Computed values

With LAK + Boltzmann transport with a constant mean free path, we obtain for AlTi3N (space group #221) (r2SCAN-optimized geometry) (remark: not checked against measurements; the lattice has imaginary phonons at 295 K in one or more functionals) a transverse orbital magnetoresistance Δρ/ρ at Bλ = 100 T nm (averaged over three axes) of 2.1 %, a transverse orbital magnetoresistance Δρ/ρ at Bλ = 1000 T nm (averaged over three axes) of 71 %, a relative resistivity change from orbital motion in a longitudinal magnetic field, averaged over three axes at Bℓ = 100 T nm of 1.3 % and a relative resistivity change from orbital motion in a longitudinal magnetic field, averaged over three axes at Bℓ = 1000 T nm of 28 %.
Calculations on the reaction C (second layer) + Si (top layer) → C (top layer) + Si (second layer) (direct exchange between the top two layers; the two bonded atoms swap places directly, with no adatom or vacancy to help) on bare Si(001)-2×1 surface (in-plane supercell area 2.36 nm²) with r²SCAN+rVV10 (remark: a bare dimer is flat rather than buckled in some state) yield a zero-point vibrational contribution to the energy of reaction of 0.04 eV.
With PBE0-D3(BJ), we obtain for the gas-phase reaction RuCp(dmpd) + H2 → RuCpH + Hdmpd (dmpd: 2,4-dimethylpentadienyl) a transition-state imaginary wavenumber (magnitude) of 1648 cm^-1, a d(H-H) of the breaking bond in the transition state of 1.032 Å, a r‡(Ru···C), breaking of 3.429 Å, a RTS(C-H) for bond formation of 1.457 Å and a RTS(Ru-H) for bond formation of 1.708 Å.
With B3LYP-D4/C-PCM with no outer waters, we obtain for [Ir(NH3)4(H2O)2]³⁺(aq) (octahedral coordination, spin singlet) a length of the O–H bond to the most positive H atom of 0.974 Å, a zero-point energy (ZPE) of 557.3 kJ/mol and a coordination number of the Ir center of 6.
Calculations on the reaction N-H* + Hf(NMe2)4 → N-Hf(NMe2)3* + HNMe2 (Hf(NMe2)4 = tetrakis(dimethylamido)hafnium) at a full inhibitor layer of butylamine (bound by BuNH2 → C4H11N*; 1.7 per nm²) on amorphous Si3N4 with surface densities of 4.3 NH2 and 4.3 NH per nm² (in-plane cell area 1.16 nm²) with rev-vdW-DF2//r²SCAN+rVV10 (remark: not checked against measurements; its edge-sharing tetrahedra may be unusually reactive; one patch of a glass that a learned potential made; the reference layer relaxed to a lower form; the slab has a lower form) yield an apparent activation energy relative to the separated reactants of -0.48 eV, an activation barrier relative to the adsorbed state of 0.42 eV, an inhibitor-induced shift in transition-state energy (inhibited minus uninhibited surface, each at its best site) of 0.16 eV, a ΔEr for forming the adsorbed products from the non-interacting reactants of -1.12 eV and an energy of the separated products relative to the separated reactants of -0.84 eV.
With ωB97M-V, we obtain for the gas-phase reaction NbHCl4 → NbCl3 + HCl (remark: spin-contaminated) a transition-state imaginary wavenumber (magnitude) of 439 cm^-1, a r‡(Nb···H), breaking of 2.203 Å, a r‡(Nb···Cl), breaking of 2.653 Å and a RTS(Cl-H) for bond formation of 1.344 Å.
With RPBE ΔSCF on r²SCAN+rVV10 geometries, we obtain for a Zr atom (bonded to 4 Br, and to 3 Cu of the surface) of intact adsorbed ZrBr4 on clean Cu(111) (surface coverage 1.14 nm⁻²) (remark: not checked against measurements; less sure for a transition metal in a compound) a Zr 3d5/2 binding energy shift relative to Zr bonded to 4 Br in gas-phase ZrBr4, with the work function of the adsorbate-free surface added of -3.49 eV.
With rev-vdW-DF2//r²SCAN+rVV10, we obtain for aniline adsorbed on bare In0.5Ga0.5As(110) (coverage 0.69 per nm², intact) (remark: the same calculation in r2SCAN+rVV10 missed its lab check; the alloy is an ordered stand-in) an electronic adsorption energy ΔE_ads, exothermic negative of -1.13 eV.
Calculations on the aqueous cleavage of the Ge-Cl bond of Ge(OH)3-Cl by HF2⁻ (3 further explicit waters, etchant at 1 mol/L, associative path) with ωB97M-V/SMD//B3LYP-D4 (remark: this method missed its lab check) yield an electronic energy of the reactant complex relative to the isolated reactants of -65.2 kJ/mol, an electronic energy of the first transition state (Ge–F bond formation with hydrogen transfer) with respect to the isolated reactants of -51.0 kJ/mol, an electronic energy of the intermediate adduct with respect to the isolated reactants of -79.1 kJ/mol, an electronic energy ΔE of the second TS (rupture of the Ge–Cl bond) measured from the separated reactants of -74.1 kJ/mol and an electronic energy ΔE of the product complex referenced to the free reactants of -103.5 kJ/mol.
Calculations on a lone cobalt (Co) atom on free-standing pristine monolayer h-BN, lattice stretched 4% in both in-plane directions (at the saddle point for penetration through the sheet) with r²SCAN+rVV10 yield a ΔE_def(sheet) of 6.97 eV.
Calculations on In-doped 4H-SiC (P6₃mc, 1.3×10²¹ cm⁻³, 2.78% of C sites substituted) (neutral dopant in a periodic supercell, hexagonal site with 4 Si neighbors, undoped r2SCAN lattice parameters, 3m site symmetry, without SOC) with HSE06 on r²SCAN geometries (remark: not checked against measurements; another form is close in energy, and other methods may prefer it) yield a shift due to doping of the lowest-energy majority-spin level arising from the splitting of the valence band maximum (VBM) of -0.192 eV, a spectral wt. (lowest VB-edge sublevel, maj. spin) of 80 %, a doping-induced shift of the second-lowest level of the split valence band edge (majority spin) of 1.903 eV and a 2nd-lowest Ev sublevel spectral weight (majority spin) of 11 %.
Calculations on the F_O–Vac_O complex in ZrHfO4 (space group #7) (polar orthorhombic phase, Hf and Zr in alternate (001) planes, charge 0, spin 1/2, on the O site with 2 Hf and 1 Zr at a mean 2.11 Å and the O site with 2 Hf and 2 Zr at a mean 2.19 Å, about C1 symmetry, nucleus: Zr with 6 O at 2.07 to 2.25 Å, with the most spin) with DD-PBE0 on HSE06 geometries (remark: hardly checked against measurements for such a metal; much of the isotropic part may be the PAW potential's error; the isotropic part is numerically unsure by about 3 MHz; the orbital term is left out, and may be large; the isotropic part lacks core polarization) yield an isotropic hyperfine parameter a for zirconium-91 of 28.3 MHz.